Simulation summary

the rubidium magnesium chloride Rb₂MgCl₄ (space group I4/mmm) was studied in r2SCAN0, where its theoretical min. direct gap equals 7.67 eV, its mass density equals 2.79 g/cm3 and its E_compound − E_competing phases equals -5 meV per atom.
Within HSE06, AlMgSbSe (space group Pmn2₁) is found to have a theoretical min. direct gap of 2.12 eV.
Be₃BrF₅ (space group C2) was studied in HSE06, where its theoretical min. direct gap equals 7.07 eV.
Within HSE06, the barium strontium tin sulfide BaSr₂SnS₄ (space group P4/mmm) is found to have a theoretical min. direct gap of 1.12 eV.
Within HSEsol, RbLiZn3S4 (space group R3m) is found to have a theoretical min. direct gap of 2.96 eV, a mass density of 3.79 g/cm3 and an E_compound − E_competing phases of 55 meV per atom.
Within r2SCAN+U+rVV10, the scandium titanium chloride ScTi₃Cl₈ (space group P2) is found to have a theoretical min. direct gap of 1.04 eV.
Within r2SCAN+U+rVV10, CoMoTeO6 (space group P21212) is found to have a theoretical min. direct gap of 2.99 eV.
the cesium bismuth antimonide Cs₃BiSb₆ (space group R3c) was studied in HSE06, where its theoretical min. direct gap equals 1.71 eV.